r2SCAN+rVV10 run on C₁₆H₁₉OP in Pc finished: C46 = 0.6 GPa
r²SCAN run on BaGe₂O₇Ti in C2 finished: C44 = 76.5 GPa, C55 = 66.6 GPa, C66 = 43.9 GPa, C15 = 0.5 GPa, C25 = 19.5 GPa, C35 = -0.5 GPa
r²SCAN run on Ru₅Si₂TaZr₂ in P4/mbm finished: C11 = 368 GPa, C12 = 144 GPa, C13 = 198 GPa, C33 = 303 GPa, C44 = 130 GPa, C66 = 139 GPa
r2SCAN+rVV10 run on IrSTe₂Y₄ in P2/m finished: C46 = 15.8 GPa
r²SCAN run on Mn₅RuV₄ in P4/mmm finished: C11 = 191 GPa, C12 = 61.4 GPa, C13 = 69.3 GPa, C33 = 211 GPa, C44 = 82.4 GPa, C66 = 88.3 GPa
r²SCAN run on CrGa₂N₂V₃ in P3m1 finished: C11 = 295 GPa, C12 = 64.0 GPa, C13 = 109 GPa, C33 = 303 GPa, C44 = 128 GPa, C14 = 3.7 GPa
r2SCAN+rVV10 run on ordered Sr₀.₅Ca₀.₅YSe₂ in P2/m finished: C44 = 58.8 GPa, C55 = 58.2 GPa, C66 = 43.8 GPa, C15 = -22.1 GPa, C25 = 22.7 GPa, C35 = 0.6 GPa
r2SCAN+rVV10 run on F₆GeH₁₀N₄ in P2₁/c finished: C46 = 2.0 GPa
r²SCAN run on Ca₂IrO₆Sr in P2₁/c finished: C11 = 191 GPa, C12 = 89.5 GPa, C13 = 67.9 GPa, C22 = 214 GPa, C23 = 52.7 GPa, C33 = 164 GPa
r²SCAN run on Co2Ni in C2/m finished: C46 = -11.3 GPa
r²SCAN run on CaCuSr in Cmcm finished: C44 = 17.3 GPa, C55 = 8.0 GPa, C66 = 16.0 GPa
r²SCAN run on Ir₃Y₂Zr in P6₃/mmc finished: C11 = 262 GPa, C12 = 87.1 GPa, C13 = 119 GPa, C33 = 286 GPa, C44 = 19.6 GPa
r²SCAN run on alpha-NaAlO2 in R-3m finished: C11 = 354 GPa, C12 = 98.2 GPa, C13 = 45.8 GPa, C33 = 283 GPa, C44 = 79.3 GPa, C14 = 1.2 GPa
r2SCAN+rVV10 run on F₄MnO₂ in P1̄ finished: C44 = 9.2 GPa, C55 = 6.5 GPa, C66 = 12.8 GPa, C14 = 7.8 GPa, C15 = 3.6 GPa, C16 = 1.0 GPa
r2SCAN+rVV10 run on Sr2BiInSe5 in Cmc21 finished: C11 = 89.7 GPa, C12 = 24.1 GPa, C13 = 35.4 GPa, C22 = 64.4 GPa, C23 = 32.4 GPa, C33 = 62.3 GPa
r2SCAN+rVV10 run on AsBiCa₂Ga in P2₁/m finished: C11 = 44.2 GPa, C12 = 24.3 GPa, C13 = 28.6 GPa, C22 = 83.1 GPa, C23 = 21.4 GPa, C33 = 54.2 GPa